Computed values

Compound, System, Functional, Remark, Result
cleavage of the silicon–bromine bond by aqueous F⁻ on a halogen-etched silicon surface modeled as a Si(SiH3)3–Br cluster, "6 additional explicit H₂O, etchant at 1 mol L⁻¹, associative reaction path", r2SCAN-D4/SMD//B3LYP-D4, "this method missed its lab check; no saddle was found, so a constrained structure stands in for it", "G_rel of the 1st TS (forming Si–F bond, 25 °C, zero at separated reactants) 26.0 kJ mol⁻¹; Gibbs free energy of TS2 (Si–Br bond cleavage) relative to the separated reactants at 25 °C -22.5 kJ mol⁻¹"
uncovered (111) face of rhodium, "surface Rh atom (bonded to 9 Rh, and to O of the adsorbate; 0.1 Å above the adsorbate-free surface's top heavy atom; one of 2 alike) beside the adsorbed product of the step OMe* → H2C=O* + H* (earlier: OMe is adsorbed alone), adsorption density 1.01 nm⁻²", r2SCAN+rVV10, the product may have lower forms, smallest bond length d(Rh–Rh) 2.64 Å; maximum Rh–Rh bond length 2.74 Å; surface–adsorbate Rh–O bond length 2.14 Å
"amorphous mixed oxide of indium, gallium and zinc in the atomic proportions 3:1:1", "O atom (bonded to 4 In; 3.87 Å from the defect) at an O vacancy (charge +2; the missing O was bonded to 1 In and 2 Ga; nearest metals Ga at 2.1 Å, Ga at 2.2 Å, In at 2.8 Å, In at 3.4 Å and In at 3.5 Å)", DFT-r2SCAN, such values missed their lab check; a learned potential made the glass, ¹⁷O QCC (C_Q) 1.93 MHz; η (EFG) 0.71
β-Si3N4(0001) with 6.0 F and 6.0 NH per nm², "etch step (*N)2(*NH)SiF + H2O(g) → (*N)(*NH)SiF(OH) + *NH (H2O breaking the Si-N back bond (to *N)), 1.50 nm² cell", r2SCAN+rVV10, one edge is a state of the slab's back, "energy of the highest occupied state of the initial slab, referenced to vacuum -6.26 eV; slab LUMO energy vs. vacuum before the reaction step -1.67 eV"
freestanding (001)-oriented antipolar Pbca ZrO2 thin film with a thickness of 6 cation layers, "hkl with respect to a = 10.1 Å, b = 5.3 Å, c = 5.1 Å, bare surfaces, 1 Ge on Zr sites per 53 Å² supercell, dopants at the film centre", one-shot HSE06 on r2SCAN+rVV10 orbitals and geometries, not checked against measurements, energy to incorporate germanium from rutile-structured GeO2 while expelling monoclinic ZrO2 1.086 eV per Ge
AlN, "Mo_Al, net magnetization 2 μB (q = +1), 1 μB (q = 0)", DFT-r2SCAN, the spin is unsure; such values missed their lab check, FWHM at 0 K of the luminescence from electron capture by a centre of charge +1 0.46 eV; full width at half maximum of the emission band at 0 K for hole capture at charge 0 0.47 eV
bond cleavage in SiH3CH3* giving SiH2CH3* + H* on Si-terminated C54-TiSi2(111) after preadsorption of 10.3 Cl atoms nm⁻², periodic surface cell of 1.36 square nanometres, rev-vdW-DF2, "this method missed its lab check on clean surfaces' barriers; the layer has a lower arrangement that the search missed; the barrier may be too high, as the path starts above the reactants' lowest state; the surface itself rearranges; counts from the reactant's rearranged layer; the top may be too high, as its layer is in a higher form than the reactant's; may include a further rebuilding of the surface; it binds differently on the clean surface; the clean surface's value is doubtful", "coverage-induced shift of the transition-state energy from its clean-surface value, both relative to the gas phase 1.65 eV"
SiO2 on the (0001) and (000-1) surfaces of 4H-SiC, C atom (bonded to 3 Si at 1.85 to 1.86 Å and 1 Sb at 2.16 Å; bonded to the added Sb; 1.4 Å into the 4H-SiC from the interface at the Si face (0001) of 4H-SiC) at a Si dangling bond (backed by three C) with Sb in place of the Si (charge 0; 0.3 Å into the 4H-SiC from the interface at the Si face (0001) of 4H-SiC) in a stack, HSE06 ΔSCF, atoms' shifts narrowly missed their lab check; one small model of the interface, C 1s XPS chemical shift from the mean binding energy in the defect-free 4H-SiC interior -0.17 eV
"amorphous mixed oxide of indium, gallium and zinc in the atomic proportions 3:2:1", "H atom (neighbours Ga at 1.66 Å (which has 4 O), Zn at 1.83 Å (3 O), In at 2.30 Å (5 O); nearest O at 2.43 and 2.46 Å) at an O vacancy holding one H (charge -1; as H on metal; the missing O was bonded to 2 In, 1 Ga and 1 Zn; nearest metals Zn at 1.8 Å, Ga at 2.0 Å, In at 2.2 Å, In at 2.6 Å and In at 3.3 Å)", HSE06 on r2SCAN geometries, "such values missed their lab check, which had only other elements; a learned potential made the glass; it may ionize in a larger cell; metals trap two of the electrons, and in HSE06 such forms are almost never as stable as charge +1; includes a lasting rearrangement of the glass", C_Q (e²qQ/h) of ²H 0.069 MHz; η (EFG) 0.45
atomic C adsorbed on Al/Cu-terminated θ-CuAl2(101), -, optB88-vdW//rev-vdW-DF2, the same calculation in rev-vdW-DF2 missed its lab check; the surface itself rearranges, formation energy ΔEf with respect to gaseous CH4 and H2 2.11 eV
α-cristobalite SiO2(101) with 4.9 single silanols per nm², "reaction O-SiH2(SiH3)* + NH3 → O-SiH2(NH2)* + SiH4 (co-reactant's ligand exchange; following O-H* + Si3H8 → O-SiH2(SiH3)* + SiH4; the grafted Si is bonded to one O of the surface), 1.63 nm² cell", RPBE//r2SCAN+rVV10, r2SCAN+rVV10 missed its lab check on barriers; a higher saddle may lie on the way, intrinsic activation energy (adsorbed state to transition state) 1.71 eV; ETS relative to the separated reactants 1.30 eV; reverse activation energy relative to the adsorbed products 1.74 eV
gaseous Lu(C10H10F7O2)3(phen) (C10H10F7O2 has SMILES CC(C)(C)C(=O)C=C([O-])C(F)(F)C(F)(F)C(F)(F)F), "from the crystal with space group P21/c, 4 formula units per primitive cell, hypothetical packing copied from the Dy analogue", rev-vdW-DF2, -, electric dipole moment 9.50 D; mean Lu–O bond distance 2.257 Å; mean Lu–N bond distance 2.499 Å